| Formula | Symmetry | Method | Result | experiment |
|---|---|---|---|---|
| BaI2 | P4_2/mnm, No. 136 | DFT (PBE) | ρ 3.76 g cm⁻³; energy relative to the most stable decomposition products 34 meV atom⁻¹; cohesive energy per atom 3.30 eV/atom | BaI2 (Pnma): density 5.15 g/cm³ (printed as specific gravity), cohesive energy 237 kcal/mol |
| KBe2H5 | P6mm, No. 183 | r2SCAN meta-GGA | ρ 1.21 g cm⁻³; energy relative to the most stable decomposition products -2 meV atom⁻¹; cohesive energy per atom 2.73 eV/atom | - |
| Co3Cl | I4/mmm, No. 139 | DFT (PBE) | ρ 5.42 g cm⁻³; energy relative to the most stable decomposition products 157 meV atom⁻¹; cohesive energy per atom 4.20 eV/atom; density of states at the Fermi level 0.98 per eV per atom | - |
| EuAg2Si2 | I4/mmm, No. 139 | r2SCAN meta-GGA | ρ 7.25 g cm⁻³; energy relative to the most stable decomposition products -17 meV atom⁻¹; cohesive energy per atom 3.83 eV/atom; density of states at the Fermi level 0.44 per eV per atom | - |
| KLiGa2H8 | R-3, No. 148 | r2SCAN meta-GGA | ρ 2.08 g cm⁻³; energy relative to the most stable decomposition products 11 meV atom⁻¹; cohesive energy per atom 2.43 eV/atom | - |
| SiPN3 | P21 | r2SCAN meta-GGA | ρ 3.00 g cm⁻³; energy relative to the most stable decomposition products 10 meV atom⁻¹; cohesive energy per atom 5.30 eV/atom | - |
| LiMgFeF6 | Cmmm, No. 65 | r2SCAN+U | ρ 3.42 g cm⁻³; energy relative to the most stable decomposition products 12 meV atom⁻¹ | - |
| La2O2S | I4/mmm, No. 139 | DFT (PBE) | ρ 5.69 g cm⁻³; energy relative to the most stable decomposition products 90 meV atom⁻¹; cohesive energy per atom 6.62 eV/atom | La2O2S (P-3m1): density 5.77 g/cm³ |
| half-Heusler MnIrSb | F-43m, No. 216 | r2SCAN meta-GGA | ρ 10.72 g cm⁻³; energy relative to the most stable decomposition products 28 meV atom⁻¹; cohesive energy per atom 4.69 eV/atom; density of states at the Fermi level 0.52 per eV per atom | - |
| KFeBr3 | Pnma, No. 62 | r2SCAN+rVV10 | ρ 4.13 g cm⁻³; energy relative to the most stable decomposition products -24 meV atom⁻¹; cohesive energy per atom 3.30 eV/atom | - |
| AgNiF6 | P-1, No. 2 | r2SCAN+U | ρ 4.85 g cm⁻³; energy relative to the most stable decomposition products 27 meV atom⁻¹ | - |
| HgTlSi5As3 | P3m1, No. 156 | r2SCAN+rVV10 | ρ 5.09 g cm⁻³; energy relative to the most stable decomposition products 113 meV atom⁻¹; cohesive energy per atom 3.60 eV/atom | - |
| Cs2In3Sb3Te | Cm | r2SCAN+rVV10 | ρ 5.22 g cm⁻³; energy relative to the most stable decomposition products 34 meV atom⁻¹; cohesive energy per atom 2.80 eV/atom | - |
| Zr5Al3C | P6_3/mcm, No. 193 | r2SCAN meta-GGA | ρ 5.41 g cm⁻³; energy relative to the most stable decomposition products 61 meV atom⁻¹; cohesive energy per atom 5.77 eV/atom; density of states at the Fermi level 0.69 per eV per atom | - |
| NeTl2Ca3O4 | P-3m1, No. 164 | r2SCAN meta-GGA | ρ 5.56 g cm⁻³; energy relative to the most stable decomposition products 9 meV atom⁻¹; cohesive energy per atom 4.31 eV/atom | - |
| Fr2GeF6 | Fm-3m, No. 225 | r2SCAN+rVV10 | ρ 5.66 g cm⁻³ | - |
| rocksalt MnO | - | PBE+U | ρ 5.14 g cm⁻³ | density 5.37 g/cm³ (manganosite, cubic) |
| Cs2TlLuF6 | Fm-3m | r2SCAN meta-GGA | ρ 5.72 g cm⁻³; energy relative to the most stable decomposition products 9 meV atom⁻¹; cohesive energy per atom 4.61 eV/atom | - |
| AgF4 | Cmc2_1, No. 36 | DFT (PBE) | ρ 3.46 g cm⁻³; energy relative to the most stable decomposition products 43 meV atom⁻¹; cohesive energy per atom 2.21 eV/atom; density of states at the Fermi level 0.14 per eV per atom | - |
| RbPt2Te3 | R-3m | r2SCAN+rVV10 | ρ 7.75 g cm⁻³; energy relative to the most stable decomposition products -24 meV atom⁻¹; cohesive energy per atom 4.08 eV/atom | - |
| RuCl2F2 | P2_1/c, No. 14 | r2SCAN+rVV10 | ρ 3.58 g cm⁻³; energy relative to the most stable decomposition products 60 meV atom⁻¹; cohesive energy per atom 3.53 eV/atom | - |
| Au4In3Sn | Pmm2, No. 25 | r2SCAN meta-GGA | ρ 12.19 g cm⁻³; energy relative to the most stable decomposition products 21 meV atom⁻¹; cohesive energy per atom 3.24 eV/atom; density of states at the Fermi level 0.30 per eV per atom | - |
| K2PdPb4 | I4/mcm, No. 140 | r2SCAN+rVV10 | ρ 6.63 g cm⁻³; energy relative to the most stable decomposition products 3 meV atom⁻¹; cohesive energy per atom 2.97 eV/atom; density of states at the Fermi level 0.34 per eV per atom | - |
| Ba2NiFeO6 | R-3m, No. 166 | r2SCAN meta-GGA | ρ 6.37 g cm⁻³; energy relative to the most stable decomposition products 4 meV atom⁻¹; cohesive energy per atom 5.15 eV/atom | - |
| AlB2-type CaSi2 | P6/mmm | r2SCAN meta-GGA | ρ 2.62 g cm⁻³; cohesive energy per atom 4.14 eV/atom; density of states at the Fermi level 0.51 per eV per atom | CaSi2 (C12, R-3m): density 2.5 g/cm³ |
| TiTc2O6 | P2_1/c, No. 14 | r2SCAN meta-GGA | ρ 5.78 g cm⁻³; energy relative to the most stable decomposition products 4 meV atom⁻¹; cohesive energy per atom 6.02 eV/atom | - |
| BaCaP2S6 | P-1, No. 2 | DFT (PBE) | ρ 2.86 g cm⁻³; cohesive energy per atom 4.03 eV/atom | - |
| Na3ScF6 | Fm-3m | r2SCAN meta-GGA | ρ 2.66 g cm⁻³; energy relative to the most stable decomposition products 118 meV atom⁻¹; cohesive energy per atom 4.65 eV/atom | Na3ScF6 (β, P21/c): density 2.87 g/cm³ (X-ray density, X-ray diffraction) |
| La4BiO4I | Cmmm, No. 65 | r2SCAN+rVV10 | ρ 6.98 g cm⁻³; cohesive energy per atom 6.37 eV/atom | - |
| Y2PtGe6 | Amm2 | r2SCAN meta-GGA | ρ 7.41 g cm⁻³; cohesive energy per atom 4.70 eV/atom; density of states at the Fermi level 0.23 per eV per atom | - |
| EuGa2 | P63/mmc | DFT (PBE) | ρ 7.14 g cm⁻³; energy relative to the most stable decomposition products -33 meV atom⁻¹; cohesive energy per atom 2.97 eV/atom; density of states at the Fermi level 0.33 per eV per atom | - |
| K3CrMn2P3 | C2/m, No. 12 | r2SCAN meta-GGA | ρ 3.02 g cm⁻³; energy relative to the most stable decomposition products 20 meV atom⁻¹; cohesive energy per atom 3.12 eV/atom; density of states at the Fermi level 0.28 per eV per atom | - |